{"formula": "Sc5Ru", "sg": "C2/m", "case": "(201) surface", "xc": "r2SCAN+rVV10", "surface energy [J/m2]": 1.51}
{"formula": "TbMnO3", "sg": "Pnma", "case": "(100) surface", "xc": "r2SCAN", "surface energy [J/m2]": 1.17}